## Na2CuPd2O4 (Cm), metal: Na, role: anode
DFT (r2SCAN) results
mean voltage with Na down to 0.05 V: 1.07 V
capacity for Na down to 0.05 V: 503 mAh/g
change of volume with Na down to 0.05 V: 122 %

## Heusler Ni2TiAl
the RPA on formation and cohesion (on PBEsol's orbitals) results
remark: from hcp Ti
formation energy by the RPA: -0.59 eV per atom

## Ni
DFT (r2SCAN) results
net magnetic moment: 0.74 μB/atom
measured: saturation moment per atom = 0.6 μB (fcc)

## MnIrGe (P4/nmm)
DFT (r2SCAN) results
largest atomic moment: 3.97 μB
magnetisation: 0.00 T
size of the spin polarisation at Fermi level: 0.0 %
lead of parallel spins over the best other order: -47 meV per magnetic atom